{"formula": "MgRuO4", "case": "(001) film, about 10 Å thick (on the ordered crystal's own axes), with Se for the outermost O", "xc": "GGA-PBEsol", "spin polarisation in the vicinity of the Fermi level [%]": 0.04, "maximum atom-resolved spin moment [Bohr magnetons]": 0.299}